First-principles data

G0W0 from r²SCAN (with r²SCAN's spin-orbit coupling added) predicts that Ag2Al2SeS3 [C2] has a calculated E_g,dir − E_g (G0W0+SOC) of 0.00 eV.

G0W0 from r²SCAN (with r²SCAN's spin-orbit coupling added) predicts that half-Heusler TiPtGe [F-43m] has a calculated E_g,dir − E_g (G0W0+SOC) of 0.94 eV.

G0W0 from r²SCAN (with r²SCAN's spin-orbit coupling added) predicts that K3GeTe3 [C2/c] has a calculated E_g,dir − E_g (G0W0+SOC) of 0.01 eV.